First-principles data

Task: estimate the RPBE ΔSCF on r2SCAN+rVV10 geometries result for a surface Ta atom (bonded to 5 N, and to C of the adsorbate; 0.5 Å below the adsorbate-free surface's top heavy atom) beside intact adsorbed acetone on clean (100) facet of the cubic polymorph of TaN (distorted structure) (adsorption density 0.65 nm⁻²) (remark: its lab check passed, but had no case like this; the thin slab distorts; the surface is metastable, as it has a lower form; the slab is probably too thin, so it may be 0.4 eV off; its calibration, in a metal, may not carry over).
Answer: Ta 4f7/2 core-level binding energy (CLBE, Fermi-level reference, aligned to one measured peak) 23.42 eV

Q: What does RPBE ΔSCF on r2SCAN+rVV10 geometries give for a surface Ta atom (bonded to H and 10 Ta, and to Si of the adsorbate; 0.1 Å above the adsorbate-free surface's top heavy atom; one of 4 alike) beside the adsorbed product of the step Si2H6 → SiH3* + SiH3* on clean (110) surface of tantalum (adsorption density 0.81 nm⁻²) (remark: its lab check passed, but had no case like this; the product may have lower forms)?
A: The Ta 4f7/2 core-level binding energy (CLBE, Fermi-level reference, aligned to one measured peak) is 21.88 eV and the Ta 4f7/2 CLS relative to the substrate component is 0.31 eV.